Experimentally, unstrained CdS (P63mc) has a hole mass of 0.8 m_e (density-of-states). According to rSCAN, wurtzite CdS [P63mc] (-2.4% biaxial strain in the (11-20) plane) has a hole effective mass (harmonic mean over directions) of 0.409 mₑ. At the r2SCAN meta-GGA level, ScAlN$_2$ [P4/mmm, #123] (shear strain of +3% between the [100] and [001] directions) shows a hole effective mass (harmonic mean over directions) of 0.356 mₑ, an energy relative to the unstrained structure of 6.141 meV per atom and a shear stress of 6.553 GPa. According to DFT (PBE), defect chalcopyrite HgGa$_2$Se$_4$ [I$\bar{4}$, #82] (uniaxial strain ε = +1.5% along [001]) has a hole effective mass (harmonic mean over directions) of 0.235 mₑ. At the DFT (PBE) level, cubic LaAlO3 [Pm-3m] (remark: doubtful) shows a hole effective mass (harmonic mean over directions) of 0.916 mₑ. At the r2SCAN meta-GGA level, AlN (+1% [0001] uniaxial strain, lateral dimensions fixed) shows a hole effective mass (harmonic mean over directions) of 0.678 mₑ. At the revTPSS level, Sr$_2$HfPbO$_6$ [Fm$\bar{3}$m, #225] shows a hole effective mass (harmonic mean over directions) of 1.218 mₑ. At the GLLB-SC level, HfGeSi$_2$O$_8$ [P3m1, #156] shows a hole effective mass (harmonic mean over directions) of 2.645 mₑ. At the DFT (PBE) level, GaAlAs$_2$ [P3m1, #156] (under 1 GPa pressure) shows a hole effective mass (harmonic mean over directions) of 0.156 mₑ. According to DFT (PBEsol), BaSrNBr [R3m, #160] (remark: doubtful) has a hole effective mass (harmonic mean over directions) of 6.121 mₑ. Measurements on NaCrSe2 (R-3m) find an ordered moment of 2.3 μB (for Cr, neutron diffraction). According to mBJ, NaCrSe$_2$ [C2/m, #12] (remark: not the ground state) has a hole effective mass (harmonic mean over directions) of 0.537 mₑ and a max. atomic spin moment m$_s$ of 2.760 Bohr magnetons. According to DFT-LDA, alpha-NaS (-2% equibiaxial strain in (0001)) has a hole effective mass (harmonic mean over directions) of 0.988 mₑ. At the DFT (PBE) level, KLaHf$_2$O$_6$ [C2/m, #12] shows a hole effective mass (harmonic mean over directions) of 2.172 mₑ. At the DFT (PBE) level, InAlN2 [Cm] shows a hole effective mass (harmonic mean over directions) of 0.500 mₑ. According to LAK, HfZr$_2$TiO$_8$ [Amm2, #38] (remark: doubtful) has a hole effective mass (harmonic mean over directions) of 1.730 mₑ. According to DFT (PBEsol), BaSrZr$_2$O$_6$ [P4/mmm, #123] (remark: doubtful) has a hole effective mass (harmonic mean over directions) of 1.223 mₑ. According to PBE+D3(BJ), Sr$_3$Ga$_2$O$_5$Cl$_2$ [I4/mmm, #139] has a hole effective mass (harmonic mean over directions) of 1.494 mₑ. According to r2SCAN+D3(BJ), BaNa$_2$S$_2$ [P$\bar{3}$m1, #164] has a hole effective mass (harmonic mean over directions) of 1.030 mₑ. According to DFT (PBEsol), BaCaW$_2$O$_8$ [I$\bar{4}$, #82] (in the BaSrW$_2$O$_8$ lattice) (remark: doubtful) has a hole effective mass (harmonic mean over directions) of 2.598 mₑ. According to DFT (PBE), SrCa$_2$F$_6$ [I4/mmm, #139] (-1% equibiaxial strain in (001)) has a hole effective mass (harmonic mean over directions) of 2.180 mₑ, an energy relative to the unstrained structure of 1.468 meV per atom and an average in-plane normal stress (+ tensile, − compressive) of -1.584 GPa. According to r2SCAN meta-GGA, HfSn$_2$PtSe$_8$ [C2/m, #12] has a hole effective mass (harmonic mean over directions) of 0.657 mₑ. At the DFT (PBEsol) level, In$_3$Al$_2$P$_3$As$_2$ [Cm, #8] (+0.75% equibiaxial strain in (001)) shows a hole effective mass (harmonic mean over directions) of 0.172 mₑ, an energy relative to the unstrained structure of 0.942 meV per atom and an average in-plane normal stress (+ tensile, − compressive) of 0.843 GPa. At the DFT-LDA level, LiInPCl [R3m, #160] (remark: doubtful) shows a hole effective mass (harmonic mean over directions) of 0.316 mₑ. According to PBE+D3(BJ), W$_3$MoSe$_8$ [Pmm2, #25] (uniaxial strain ε = -1.5% along [010]) has a hole effective mass (harmonic mean over directions) of 0.793 mₑ, an energy relative to the unstrained structure of 1.098 meV per atom and an applied uniaxial stress (σ > 0 for tension) of -1.135 GPa. At the DFT (PBEsol) level, NaScSe2O6 [Pnma] shows a hole effective mass (harmonic mean over directions) of 1.800 mₑ.